Simulation summary

With B2GP-PLYP-D3(BJ)//ωB97X-D3(BJ), we obtain for the gas-phase dissociative ionization e⁻ + Mo(iPr)Cl5 → Mo(iPr)Cl4 + Cl⁺ + 2 e⁻ (remark: not checked against measurements) a thermochemical reaction threshold ΔE(0 K) of 14.58 eV.

With ωB97M-V//ωB97X-D3(BJ), we obtain for gaseous GeH3I (name: iodogermane) a ΔE_relax (cation, neutral geometry → cation geometry) of -0.24 eV.

With r²SCAN+rVV10, we obtain for an O vacancy near the SiO₂/Si₀.₇₅Ge₀.₂₅(001) interface, Si₀.₇₅Ge₀.₂₅ coherently strained to Si (5.7 Å into the amorphous SiO2 from interface 1, total charge 0, reaction: Si-Si + H2 → Si-H + H-Si) (remark: one path at one site in one model; not checked against measurements) an initial-state energy relative to the isolated neutral site and gas-phase H₂ of 0.46 eV, a transition-state energy, ETS, with the bare neutral site and H₂ in the gas phase as the energy zero of 2.14 eV and an energy of the final state with respect to the neutral site plus free H₂ of -1.21 eV.

With ωB97M-V with measured sublimation enthalpies, we obtain for the reaction Mo(acac)3(g) + 3/4 (CH3)2NNH2(g) → Mo(s) + 3/4 CH3NCH2(g) + 45/8 C2H4(g) + 3 CO2(g) + 3/4 HCN(g) (acac: acetylacetonate) (remark: this method missed its lab check) a ΔHr at 298 K of 4.52 eV.

Calculations on a Hf atom (in Cl2Hf; bonded to 2 Cl, and to 2 O of the surface) of the adsorbed product of the step O-H* + O-HfCl3* → (O)2HfCl2* + HCl (earlier: HfCl4 binds at O-H and loses Cl as HCl) on OH/H-terminated Si(100)-(2×1) (one of each per dimer, all OH on the same side of the dimer row) (adsorbed at an areal density of 0.85/nm²) with PBEsol ΔSCF on r²SCAN+rVV10 geometries (remark: not checked against measurements; the product may have lower forms; less sure, as electrons probably drifted into a level that the hole pulls down; less sure for a transition metal in a compound) yield a Hf 4f7/2 CLS relative to Hf coordinated to 4 Cl in an isolated HfCl₄ molecule of -2.74 eV.

With rev-vdW-DF2//r²SCAN+rVV10, we obtain for N,N'-diisopropyl-N'',N''-dimethylguanidine adsorbed on hydroxylated α-Al2O3(0001), with 15.3 bridging OH per nm² (undissociated, 0.73 molecules/nm²) (remark: not checked against measurements) an adsorption energy E_ads (negative = exothermic) of -0.87 eV.

Calculations on a Zn atom (bonded to 4 O; 3.34 Å from the defect) at interstitial H (charge -1; as a hydroxyl; nearest metals Ga at 2.2 Å, Zn at 2.3 Å, Ga at 2.7 Å, Ga at 2.7 Å and In at 3.0 Å) in amorphous InGaZnO4 with DFT-r2SCAN (remark: such values missed their lab check; a learned potential made the glass; metals trap two of the electrons, and in HSE06 such forms are almost never as stable as charge +1) yield a ⁶⁷Zn NQCC (C_Q) of -15.3 MHz and a quadrupolar asymmetry parameter ηQ of 0.27.

Calculations on a Zn atom (bonded to 4 O; 3.96 Å from the defect) at an O vacancy holding one H (charge -1; as H on metal; the missing O was bonded to 1 In and 3 Zn; nearest metals Zn at 1.5 Å, Zn at 1.8 Å, In at 2.0 Å, Zn at 2.5 Å and Zn at 3.1 Å) in amorphous In-Zn oxide (In:Zn = 1:3) with DFT-r2SCAN (remark: not checked against measurements; a learned potential made the glass; it may ionize in a larger cell; metals trap two of the electrons, and in HSE06 such forms are almost never as stable as charge +1; without the cell's charged background, about 0.2 eV higher per unit of positive charge; with the core hole its sign may differ) yield an initial-state zinc 1s core-electron binding energy minus its mean value in the film without defects of 0.23 eV and an initial-state Zn 1s core-level binding energy shift relative to the same atom in the defect-free structure of -0.07 eV.

Calculations on the gas-phase reaction Ru(EtCp)(dmpd) + SiH(NH2)3 → RuH(dmpd) + Si(NH2)3(cyclo[C(CH2CH3)CHCHCHCH]) (second reactant: a molecular model of a hydride on nitride; surface modeled: silicon nitride; dmpd: 2,4-dimethylpentadienyl) with transition-state theory with Eckart tunneling on PBE0-D3(BJ)//ωB97X-D3(BJ) (remark: not checked against measurements; in ωB97M-V at 300 °C it's limited by the products' separation, so only an upper bound; another of the model's groups binds in the highest saddle, which may lie too low) yield a log10(k∞/cm³ molecule⁻¹ s⁻¹) at 100 °C of -48.5, a log10(k∞/cm³ molecule⁻¹ s⁻¹) at 200 °C of -39.9, a log10(k∞/cm³ molecule⁻¹ s⁻¹) at 300 °C of -34.3 and a log10(k∞/cm³ molecule⁻¹ s⁻¹) at 400 °C of -30.6.

With r²SCAN+rVV10//rev-vdW-DF2, we obtain for the reaction Ni(dmap)2* → Ni(CH3N(CH3)CHCH(CH3)O)(dmap)* + H* on Ni/Si-terminated NiSi(111) precovered with 2.6 Si per nm² (1.54 nm² cell, dmap: 1-dimethylamino-2-propoxide) (remark: the same calculation in rev-vdW-DF2 missed its lab check on clean surfaces' barriers) an activation energy from the adsorbed reactant of 2.28 eV and a transition-state energy referenced to the vapor-phase reactant of 0.23 eV.

Calculations on CHOH* → CH* + OH* on Al/Ni-terminated NiAl(110) with RPBE//rev-vdW-DF2 yield an activation energy from the adsorbed reactant of 0.20 eV.

Calculations on an interstitial copper atom (Cuᵢ) in beta-molybdenum disilicide [No. 180] (under the most favourable growth conditions for the dopant, Δμ_Cu = 0 eV relative to the elemental phase) with r²SCAN with HSE06 band edges (remark: an unsure finite-size correction; a lower state may be missing; not checked against measurements) yield a ΔEf(q = +1) with the Fermi energy at the VBM of 3.58 eV and a defect formation enthalpy with the Fermi energy at midgap of 3.85 eV.